Computed values

Ru(CH2CHCHCH2)(CO)3* → Ru(CH2CHCHCH2)(CO)2* + CO* on CH2CHCHCH2-precovered Ru(0001) (1.9 CH2CHCHCH2/nm²), lateral cell area: 1.59 nm² | harmonic transition-state theory on RPBE//rev-vdW-DF2 (remark: a ligand is bound by another atom than usual; may be too fast, as any rise to the separated fragments isn't counted) | log10 k_fwd (s⁻¹) at 200 °C 11.5 | log10 k_fwd (s⁻¹) at 300 °C 11.8 | log10 k_fwd (s⁻¹) at 400 °C 12.1
clean monoclinic HfO2(-111) slab, C atom (in C6H4N3; bonded to H and 2 C; one of 4 alike) of reacted benzotriazole (split into C6H4N3 (on Hf) and H (on O)), coverage = 0.76/nm2 | r²SCAN on r²SCAN+rVV10 geometries (remark: other products may be lower) | ground-state Bader charge of C -0.03 e | QTAIM charge of C in the presence of the core hole, including the hole's charge -1.21 e | Bader electrons gained by the adsorbate upon core-hole creation (overestimates the charge transfer) 0.14 | difference between the highest and lowest initial-state C 1s shifts of like atoms 0.23 eV